Calculated properties

r²SCAN run on Ti₄VC₄ (space group C2/m, monoclinic) finished: net magnetization = 0.0 μ_B/atom
r²SCAN run on NbCoSn (space group F4̄3m, cubic) finished: net magnetization = 0.0 μ_B/atom